Calculations on Cd5Se2STe2 in Imm2 with SevenNet-l3i5+D3(BJ) (machine-learned potential) yield a K_0 of 46 GPa. Calculations on orthorhombic Co₄NiRu in Amm2 with HSE06 yield a near-Fermi-level density of states (DOS, window half-width ≈ 0.2 eV) of 0.331 states/eV per atom, a spin polarisation of the electronic states near the Fermi level of -15.96 % and a largest local spin magnetic moment μ_spin of 2.159 μB. With MS0, we obtain for the tetragonal Ga₃RhSc₄(110) surface in P4/mmm (11.6-Å-thick slab) (remark: doubtful) a near-Fermi-level density of states (DOS, window half-width ≈ 0.2 eV) of 0.631 states/eV per atom. With PBEsol, we obtain for the neutral Hᵢ defect in monoclinic LuO₈Ta₂Y in C2 (24-atom simulation cell) a cell spin magnetic moment of 1 μB and a largest local spin magnetic moment μ_spin of 0.370 μB. With r2SCAN, we obtain for the Al_Si defect in tetragonal GaIr₂SiSr₂ in P4mm (1/4 substitution) a near-Fermi-level density of states (DOS, window half-width ≈ 0.4 eV) of 0.421 states/eV per atom. Calculations on the Ti_Fe defect in tetragonal Be₁₂Fe in I4/mmm (1/4 substitution) with r2SCAN yield a near-Fermi-level density of states (DOS, window half-width ≈ 0.4 eV) of 0.176 states/eV per atom, a spin polarisation of the electronic states near the Fermi level of -9.16 %, a cell spin magnetic moment of 6.477 μB and a largest local spin magnetic moment μ_spin of 2.566 μB. With PET-OMat-S (machine-learned potential), we obtain for the tetragonal Co₄Fe(110) surface in I4/m (4.4-Å-thick slab) an E_surf of 2.53 J/m². Calculations on CsAuTeSe2 in C2/c with HSE06 yield a mean atomic volume of 37.2 Å^3/atom.